Simulation summary

HCrO$_{2}$ [#6] by vdW-DF-C09 -> magnetic moment per atom 0.00 μ_B/atom
Na6PtV2F18 [P1] by r2SCAN -> magnetic moment per atom 0.07 μ_B/atom
MnSnN$_{2}$ [#156] by r2SCAN -> magnetic moment per atom 0.72 μ_B/atom
τ-AlMn [#123] by LDA -> magnetic moment per atom 1.12 μ_B/atom
CoCu [#129] by r2SCAN -> magnetic moment per atom 0.90 μ_B/atom
VNbSe$_{4}$ [#65] by PBE -> magnetic moment per atom 0.10 μ_B/atom
Ti$_{2}$MnOs [#225], at 6 GPa by PBEsol -> magnetic moment per atom 0.11 μ_B/atom
Co$_{2}$InNi [#65] by PBE -> magnetic moment per atom 0.71 μ_B/atom
Mn2Zr2O7 [Ima2] by PBE+U -> magnetic moment per atom 0.73 μ_B/atom
MoCrB$_{4}$ [#191], +2.25% uniaxial strain along [1-100] by PBE -> magnetic moment per atom 0.00 μ_B/atom
AgFeRhF$_{6}$ [#102] by PBE+U -> magnetic moment per atom 0.44 μ_B/atom
Ba$_{2}$FeVO$_{6}$ [#25] by PBEsol -> magnetic moment per atom 0.37 μ_B/atom